Simulation summary

| Crystal | System | Theory | Bader atomic charge of Ni [e] | Total ligand charge from Bader analysis [e] | Outward atomic displacement of Ni [Å] | Smallest bond length linking the nickel atom to the surface [Å] | N_b(Ni–surface), remaining |
|---|---|---|---|---|---|---|---|
| NiCl2 (10-14) surface | top Ni atom (originally bonded to 5 Cl) carrying 2 SMe2, cell area 1.44 nm² | r2SCAN+rVV10 | 1.01 | 0.46 | 0.67 | 2.38 | 4 |